DFT results

InTiY<sub>2</sub>N in P4/mmm
functional: r2SCAN meta-GGA
absorption cross section per unit volume of a small sphere in water from 400 to 700 nm: 15 μm²/μm³
absorption cross section per unit volume of a small sphere in water from 700 to 1350 nm: 4.4 μm²/μm³